Compound	Symmetry	Method	Remark	ΔH_mix relative to Ba₂HgAs₂ (Cmc21) and Ba₂HgP₂ (Cmc21) [meV per atom]
Ba₄Hg₂As₃P	Cm	MS1	doubtful: it includes the strain energy of another functional's geometry	-0.032